Q: What does DFT-LDA give for KSbF6 (space group Fm-3m)?
A: The calculated Eg is 5.0 eV.